Computed values

Compound	Space group	Case	Functional	Result
Pb3Ge2Si	P3m1	-	DFT (PBE)	lattice parameter a 4.507 Å; c lattice constant 11.06 Å
A-type La2O3	-	Y-for-La substitution (Y_La), 1/12 substitution	DFT (PBE)	lattice parameter a 3.917 Å; c lattice constant 6.157 Å; ⟨d⟩ from the doped site to its 7 NNs 2.445 Å; per-atom volume change ΔV/V0 -1.435 %